{"compound": "thermal ALD of Rh on Rh(100) from RhCp(CO)2, then O2, then H2", "system": "doses: 10 Pa for 2 s then 100 Pa for 10 s then 100 Pa for 10 s, with 5 s purges", "method": "a mean-field microkinetic model on optB88-vdW//rev-vdW-DF2 (worse than guessing on published processes)", "remark": "this model missed its lab check; the precursor already loosens a ligand as it lands; the model has no sink for the precursor's carbon, so any that stays limits growth; saturation is unsure, as dense layers rebuild the surface", "lower limit of the ALD temperature window (scanned from 50 to 400 °C) [°C]": 125}